Calculated properties

[r²SCAN] In₂GaAlP₃As (Cm, no. 8): V/N = 23.5 Å3/atom
[GGA-PBEsol] AlBP2 (P3m1), at 1.5 GPa: V/N = 15.6 Å3/atom